Simulation summary

With r²SCAN+rVV10, we obtain for Hf(NEtMe)4 adsorbed on dried amorphous SiO2, with strained, exposed Si and 1.4 free OH per nm² (molecularly adsorbed at 0.69 per nm²) (remark: this method missed its lab check; one small patch, and a learned potential made the glass; the surface is metastable, as it has a lower form; at best metastable, as a reacted form is lower in r2SCAN+rVV10) an adsorption energy (negative if bound) of -1.97 eV.